First-principles data

Within PET-OMAD-S (machine-learned potential), tetragonal VNb2 (I4/mmm) is found to have an elastic stiffness c44 of 6.20 GPa and a Poisson's ratio (Hill) of 0.452.

Within PET-OMat-S (machine-learned potential), tetragonal Ti3NbPd2 (P4/mmm) is found to have an elastic stiffness c44 of 52.92 GPa and a Poisson's ratio (Hill) of 0.381.

Cd5S2Se2Te (R3m) was studied in PET-OMat-S (machine-learned potential), where its elastic stiffness c44 equals 28.10 GPa, its Poisson's ratio (Hill) equals 0.317, its polycrystalline longitudinal sound velocity equals 3.797 km/s, its transverse wave speed cT in a polycrystalline solid equals 1.964 km/s and its θD from elastic constants equals 228.6 K.

VInSbF6 (P3) was studied in rVV10, where its elastic stiffness c44 equals 13.81 GPa, its maximum site-projected spin moment equals 2.282 μ_B, its Poisson's ratio (Hill) equals 0.297, its polycrystalline longitudinal sound velocity equals 2.900 km/s, its transverse wave speed cT in a polycrystalline solid equals 1.557 km/s and its θD from elastic constants equals 203.1 K.

Zn2Hg2SSe3 (P3m1) was studied in DFT (PBEsol), where its elastic stiffness c44 equals 17.18 GPa, its Poisson's ratio (Hill) equals 0.350, its polycrystalline longitudinal sound velocity equals 3.551 km/s, its transverse wave speed cT in a polycrystalline solid equals 1.705 km/s and its θD from elastic constants equals 195.9 K.

Within PET-OMat-S (machine-learned potential), hexagonal Sc3Cu2Sn3 (P-62m) is found to have an elastic stiffness c44 of 60.13 GPa, a Poisson's ratio (Hill) of 0.272, a polycrystalline longitudinal sound velocity of 4.435 km/s, a transverse wave speed cT in a polycrystalline solid of 2.481 km/s and a θD from elastic constants of 301.6 K.

hexagonal Nb4InB2P (P-6m2) was studied in MACE-MPA-0 (machine-learned potential), where its elastic stiffness c44 equals 116.0 GPa, its Poisson's ratio (Hill) equals 0.263, its polycrystalline longitudinal sound velocity equals 6.476 km/s, its transverse wave speed cT in a polycrystalline solid equals 3.672 km/s and its θD from elastic constants equals 490.4 K.

trigonal BaInP (P3m1) was studied in PET-OMat-S (machine-learned potential), where its elastic stiffness c44 equals 26.15 GPa, its Poisson's ratio (Hill) equals 0.258, its polycrystalline longitudinal sound velocity equals 3.415 km/s, its transverse wave speed cT in a polycrystalline solid equals 1.950 km/s and its θD from elastic constants equals 202.4 K.

Within HSE06 hybrid DFT, LaTi2Ir3 (P4/mmm) is found to have an elastic stiffness c44 of 83.29 GPa, a Poisson's ratio (Hill) of 0.280, a polycrystalline longitudinal sound velocity of 4.869 km/s, a transverse wave speed cT in a polycrystalline solid of 2.692 km/s and a θD from elastic constants of 347.1 K.

Within HSE06 hybrid DFT, cubic IrPtCuGa (F-43m) is found to have an elastic stiffness c44 of 115.9 GPa, a Poisson's ratio (Hill) of 0.343, a polycrystalline longitudinal sound velocity of 4.605 km/s, a transverse wave speed cT in a polycrystalline solid of 2.253 km/s and a θD from elastic constants of 315.8 K.

tetragonal Ti2Pt2InSb (I-42d) was studied in PET-MAD-S 1.6+D3(BJ) (machine-learned potential), where its elastic stiffness c44 equals 59.01 GPa, its Poisson's ratio (Hill) equals 0.328, its polycrystalline longitudinal sound velocity equals 4.486 km/s, its transverse wave speed cT in a polycrystalline solid equals 2.269 km/s and its θD from elastic constants equals 281.5 K.

rhombohedral K2LiP (R3m) was studied in DFT (PBEsol), where its elastic stiffness c44 equals 5.32 GPa and its Poisson's ratio (Hill) equals 0.202.

tetragonal BaLa2Hg3 (P4/mmm) was studied in PET-OMAD-S (machine-learned potential), where its elastic stiffness c44 equals 19.71 GPa, its Poisson's ratio (Hill) equals 0.372, its polycrystalline longitudinal sound velocity equals 2.541 km/s, its transverse wave speed cT in a polycrystalline solid equals 1.147 km/s and its θD from elastic constants equals 123.8 K.

Within MACE-MPA-0 (machine-learned potential), hexagonal Au6InSn (P-6m2) is found to have an elastic stiffness c44 of 7.33 GPa, a Poisson's ratio (Hill) of 0.452, a polycrystalline longitudinal sound velocity of 2.660 km/s, a transverse wave speed cT in a polycrystalline solid of 0.787 km/s and a θD from elastic constants of 99.36 K.

Within SevenNet-l3i5 (machine-learned potential), tetragonal HgZrPd (P4/nmm) is found to have an elastic stiffness c44 of 15.09 GPa, a Poisson's ratio (Hill) of 0.376, a polycrystalline longitudinal sound velocity of 2.931 km/s, a transverse wave speed cT in a polycrystalline solid of 1.309 km/s and a θD from elastic constants of 160.2 K.

tetragonal CaPt2SiGe (I4mm) was studied in SevenNet-l3i5 (machine-learned potential), where its elastic stiffness c44 equals 26.37 GPa, its Poisson's ratio (Hill) equals 0.434, its polycrystalline longitudinal sound velocity equals 3.443 km/s, its transverse wave speed cT in a polycrystalline solid equals 1.174 km/s and its θD from elastic constants equals 150.1 K.

Ca2SeH2 (P-3m1) was studied in MACE-MPA-0 (machine-learned potential), where its elastic stiffness c44 equals 38.11 GPa, its Poisson's ratio (Hill) equals 0.219, its polycrystalline longitudinal sound velocity equals 5.601 km/s, its transverse wave speed cT in a polycrystalline solid equals 3.360 km/s and its θD from elastic constants equals 413.5 K.

Within DFT (PBEsol), cubic TiCu2Al (F-43m) is found to have an elastic stiffness c44 of 93.06 GPa, a direction-averaged ωp of 4.010 eV, a direction-averaged ρλ of 11.41 10⁻¹⁶ Ω m² and a Poisson's ratio (Hill) of 0.351.

Within PET-OMat-S (machine-learned potential), Y4PdZn2Al (R-3m) is found to have an elastic stiffness c44 of 26.71 GPa, a Poisson's ratio (Hill) of 0.312, a polycrystalline longitudinal sound velocity of 4.311 km/s, a transverse wave speed cT in a polycrystalline solid of 2.255 km/s and a θD from elastic constants of 265.1 K.

Within SevenNet-l3i5 (machine-learned potential), YNiAuZn (R3m) is found to have an elastic stiffness c44 of 35.99 GPa, a Poisson's ratio (Hill) of 0.356, a polycrystalline longitudinal sound velocity of 3.787 km/s, a transverse wave speed cT in a polycrystalline solid of 1.792 km/s and a θD from elastic constants of 226.4 K.

Within MACE-MPA-0 (machine-learned potential), rhombohedral TiTa4 (R-3m) is found to have an elastic stiffness c44 of 23.54 GPa, a Poisson's ratio (Hill) of 0.421, a polycrystalline longitudinal sound velocity of 3.779 km/s, a transverse wave speed cT in a polycrystalline solid of 1.395 km/s and a θD from elastic constants of 180.1 K.

trigonal In4Ga2Sb5As (P3m1) was studied in PET-OMat-S (machine-learned potential), where its elastic stiffness c44 equals 17.74 GPa, its Poisson's ratio (Hill) equals 0.283, its Vickers hardness (empirical model) equals 3.039 GPa, its polycrystalline longitudinal sound velocity equals 3.530 km/s, its transverse wave speed cT in a polycrystalline solid equals 1.941 km/s and its θD from elastic constants equals 200.4 K.

SrCaAuSb (F-43m) was studied in DFT (PBEsol), where its elastic stiffness c44 equals 19.10 GPa, its Poisson's ratio (Hill) equals 0.278, its polycrystalline longitudinal sound velocity equals 3.416 km/s, its transverse wave speed cT in a polycrystalline solid equals 1.894 km/s and its θD from elastic constants equals 208.7 K.

tetragonal TiNb2Pt (P4_2/mmc) was studied in PET-OMat-S (machine-learned potential), where its elastic stiffness c44 equals 61.26 GPa, its Poisson's ratio (Hill) equals 0.311, its polycrystalline longitudinal sound velocity equals 5.240 km/s, its transverse wave speed cT in a polycrystalline solid equals 2.747 km/s and its θD from elastic constants equals 355.0 K.